Computed values

Cl_i defect in amorphous Ga-Zn oxide, cation ratio Ga:Zn = 1:5, charge -1, as a chloride ion, with Cl bonded to Zn at 2.33 Å, Zn at 2.54 Å, Zn at 2.66 Å, Zn at 2.82 Å / r2SCAN meta-GGA (remark: a learned potential made the glass) / highest harmonic vibrational frequency of the defect atoms (host fixed): 260 cm⁻¹ / Bader partial charge on that chlorine: -0.68 e
F-doped amorphous Ga-Zn-O (one F_O, Ga:Zn = 1:1), charge +1, as a fluoride ion, with F bonded to Zn at 1.98 Å, Zn at 2.02 Å, Zn at 2.07 Å / r2SCAN meta-GGA (remark: a learned potential made the glass) / highest harmonic vibrational frequency of the defect atoms (host fixed): 414 cm⁻¹ / Bader partial charge on that fluorine: -0.79 e